Calculated properties

InGaZnO<sub>4</sub> in the amorphous state, O atom (bonded to 2 Ga and 1 Zn; 2.91 Å from the defect) at an O vacancy holding two H (charge +2; as one H on metal and a hydroxyl; the missing O was bonded to 3 In and 1 Ga; nearest metals In at 2.1 Å, In at 2.2 Å, Ga at 2.3 Å, In at 2.4 Å and Ga at 3.4 Å) / HSE06 on r2SCAN geometries (remark: such values missed their lab check; a learned potential made the glass) / quadrupole coupling C_Q of ¹⁷O: 5.58 MHz
amorphous 1:1:2 indium-gallium-zinc oxide, O atom (bonded to 4 Zn; 3.09 Å from the defect) at an O vacancy holding one H (charge +1; as H on metal; the missing O was bonded to 2 In and 2 Zn; nearest metals In at 1.9 Å, Zn at 2.5 Å, In at 2.6 Å, Zn at 3.0 Å and Zn at 3.4 Å) / LAK on r2SCAN geometries (remark: such values missed their lab check; a learned potential made the glass; the sign means little, as η is near 1) / quadrupole coupling C_Q of ¹⁷O: -2.34 MHz
amorphous In-Ga-Zn oxide (In:Ga:Zn = 2:1:1), O atom (bonded to 2 In, 1 Ga and 1 Zn at 1.87 to 2.24 Å), defect-free, quenched sample 7 / r2SCAN with semicore states (remark: such values missed their lab check; a learned potential made the glass) / quadrupole coupling C_Q of ¹⁷O: -2.69 MHz
amorphous In-Ga-Zn oxide (In:Ga:Zn = 1:1:4), O atom (bonded to 2 In and 2 Zn; 3.61 Å from the defect) at interstitial H (charge -1; as a hydroxyl; nearest metals Ga at 2.5 Å, Zn at 2.6 Å, Zn at 2.6 Å, In at 2.6 Å and Zn at 2.7 Å) / LAK on r2SCAN geometries (remark: such values missed their lab check; a learned potential made the glass; it may ionize in a larger cell; metals trap two of the electrons, and in HSE06 such forms are almost never as stable as charge +1) / quadrupole coupling C_Q of ¹⁷O: 1.74 MHz
amorphous Ga2O3, O atom (bonded to 3 Ga; to 2 Ga without the defect; 3.66 Å from the defect) at interstitial H (charge -1; as a hydroxyl; nearest metals Ga at 2.6 Å, Ga at 2.6 Å, Ga at 2.8 Å, Ga at 2.9 Å and Ga at 3.1 Å) / DFT-r2SCAN (remark: such values missed their lab check; a learned potential made the glass; metals trap two of the electrons, and in HSE06 such forms are almost never as stable as charge +1; includes a lasting rearrangement of the glass) / quadrupole coupling C_Q of ¹⁷O: 4.87 MHz / field-gradient asymmetry η: 0.73
amorphous In-Ga-Zn oxide (In:Ga:Zn = 1:3:6), O atom (bonded to 4 Zn; 3.21 Å from the defect) at interstitial H (charge +1; as a hydroxyl; nearest metals Zn at 2.2 Å, Zn at 2.4 Å, Zn at 2.4 Å, Ga at 2.6 Å and Zn at 2.8 Å) / HSE06 on r2SCAN geometries (remark: such values missed their lab check; a learned potential made the glass; includes a lasting rearrangement of the glass; the sign means little, as η is near 1) / quadrupole coupling C_Q of ¹⁷O: 2.30 MHz
amorphous 1:3:2 indium-gallium-zinc oxide, O atom (bonded to 1 In and 2 Ga; 2.38 Å from the defect) at an O vacancy holding two H (charge 0; as two H on metals; the missing O was bonded to 2 In and 1 Ga; nearest metals In at 1.8 Å, Ga at 1.8 Å, In at 2.3 Å, Ga at 3.1 Å and Ga at 3.2 Å) / DFT-r2SCAN (remark: such values missed their lab check; a learned potential made the glass) / quadrupole coupling C_Q of ¹⁷O: 5.72 MHz / field-gradient asymmetry η: 0.49